crystal & space group & system & method & remark & result \\
\hline
TaWC2 & P63/mmc & - & r2SCAN & - & volume per atom 11.0 Å^3/atom \\
Bi8TiF6 & P4/nmm & (100) surface & r2SCAN & perhaps lowered by a distortion & E$_{surf}$ 0.13 J m-2 \\